Compound, Space group, System, Theory, Remark, Result
CuBiO2, Pma2, at 5 GPa, DFT (LDA), -, volume per atom 13.7 Å3/atom
Pd6AgAl2, Fmmm, -, DFT (r2SCAN), -, ΔE_f -0.55 eV/atom
InAl5P2As4, P3m1, -, DFT (r2SCAN), -, volume per atom 22.9 Å3/atom
Zr2HfS2Se4, P3m1, -, hybrid DFT (HSE06), -, photon energy at which the absorption coefficient reaches 10 μm⁻¹ 2.082 eV; reflectance at 589 nm 38.25 %; real part of the complex refractive index at 589 nm 4.173; absorption index k at 589 nm 0.521; real part of the complex refractive index at 193 nm 2.423; absorption index k at 193 nm 1.960
LaOs2Ge2, I4/mmm, -, MACE-MPA-0 (machine-learned potential), without LO-TO splitting, top zone-centre optical mode 227 cm⁻¹
Na9AsTe3, Pm-3m, -, DFT (r2SCAN), -, bulk modulus B 22 GPa
Sc5CoGa4, P4/mmm, -, SCAN, -, magnetic moment 0.06 μB per atom
BiSbS4, P-1, -, HSE06+D3, "doubtful: the cells may differ in a second way, such as a distortion that only some of them made, so their differences needn't come from the stated change", relative energy vs. Cm ordering 5.367 meV/atom
Mg2HfZrN4, P2/m, -, DFT (r2SCAN), doubtful, average electron effective mass 0.37 m0
Rh2Pd2SbAs, P4mm, -, hybrid DFT (HSE06), -, calculated energy gap 0.00 eV
MnCo5Ga2, I4/mmm, -1% biaxial strain in the (110) plane, DFT-PBEsol, -, DOS within ~0.2 eV of E_F 0.830 states/eV per atom; degree of spin polarisation around E_F -38.55 %; maximum site-projected spin moment 2.710 Bohr magnetons; strain energy per atom 1.442 meV/atom; average in-plane stress (σ_xx + σ_yy)/2 (tensile > 0) -1.831 GPa
ZrW3, Immm, -, DFT-PBEsol, -, lowest optical phonon frequency at Γ (imaginary shown as negative) 138.1 cm⁻¹
ordered Ge0.75Si0.25C, Pm, -, DFT (r2SCAN), -, DOS within ~0.2 eV of E_F 0.201 states/eV per atom
Mg2ZnO3, P21/m, -, rev-vdW-DF2, doubtful: it relaxed to a cell whose proportions differ from the given one's by over 8%, ΔE_f -2.44 eV/atom
RuPt4NiSi4, Amm2, -0.5% uniaxial strain along [100], hybrid DFT (HSE06), -, calculated energy gap 0.00 eV
Sc5Pt4Sn, P4/mmm, +0.8% uniaxial strain along [100], MACE-MPA-0 (machine-learned potential), -, strain energy per atom 0.217 meV/atom; stress along the uniaxial loading direction (positive for tension) 0.467 GPa